First-principles data

HSE predicts that a slab cut parallel to the (100) plane of SrAg2GaSi (film thickness ~9 Å, plane indexed on the ordered lattice, Zn replacing the outermost Ag atoms) has a density of states N(E) averaged over approximately EF ± 0.2 eV of 0.355 states/eV per atom.
HISS gives a monoclinic Ba2CaTaO6(010) slab (C2/m) (11.9 Å thick film) a density of states N(E) averaged over approximately EF ± 0.2 eV of 0.547 states/eV per atom.
r2SCAN+SOC predicts that an orthorhombic MgPtPd4(100) slab (Cmmm) (3.9 Å thick film) has a density of states N(E) averaged over approximately EF ± 0.2 eV of 1.140 states/eV per atom.
GGA-PBEsol predicts that tetragonal Ir3Ni (P4/mmm) has a density of states N(E) averaged over approximately EF ± 0.2 eV of 1.095 states/eV per atom, an average vF of 4.076 10⁵ m/s, a Voigt–Reuss–Hill shear modulus of 197.2 GPa, a Young's modulus (Voigt–Reuss–Hill average) of 496.4 GPa, an elastic stiffness c11 of 642.4 GPa and an elastic stiffness c12 of 175.9 GPa.
LDA gives the (10-10) surface of MgAu2AgAl2 (P-3m1) (11.6 Å film) (remark: doubtful) a density of states N(E) averaged over approximately EF ± 0.2 eV of 0.307 states/eV per atom.
HSE gives AuAg3 (Cmcm) a density of states N(E) averaged over approximately EF ± 0.2 eV of 0.248 states/eV per atom.
mBEEF predicts that a hexagonal SrMgGa4(10-10) slab (P6/mmm) (11.8 Å thick film) (remark: doubtful) has a density of states N(E) averaged over approximately EF ± 0.2 eV of 0.380 states/eV per atom.
r²SCAN predicts that a tetragonal RbCo2Se2(101) slab (I4/mmm) (7.4 Å thick film) has a density of states N(E) averaged over approximately EF ± 0.2 eV of 0.452 states/eV per atom, a spin polarization near the Fermi level of 20.95 % and a largest atomic spin magnetic moment of 1.744 Bohr magnetons.